DFT results

[DFT (r2SCAN)] ZnHf3N2 in P63/mmc: mass per unit volume = 12.31 g/cm^3, energy relative to the most stable decomposition products = 102 meV per atom, E_coh = 6.37 eV per atom, total DOS at the Fermi energy = 0.54 per eV per atom
[DFT (r2SCAN)] Zr2Tc3Si4 in P21/c: mass per unit volume = 7.22 g/cm^3, energy relative to the most stable decomposition products = 27 meV per atom, E_coh = 6.22 eV per atom, total DOS at the Fermi energy = 0.62 per eV per atom